DFT results

- Ba2Cu6P5 (I4/mmm): r2SCAN meta-GGA nearest neighbours (Cu–P) 2.31 Å, nearest neighbours (Ba–P) 3.34 Å